First-principles data

## B2CNiRhY (I-4m2)
N12 results
formation energy: -0.64 eV per atom

## Ge5Si3 (Amm2)
PBEsol results
formation energy: 0.01 eV per atom